Cr2MoCo5 [Cmmm]
functional: DFT (r2SCAN)
remark: doubtful: the cell and its end members may not have kept one structure
mixing enthalpy with respect to Cmmm Cr3Co5 and Cmmm Mo3Co5: 151.1 meV per atom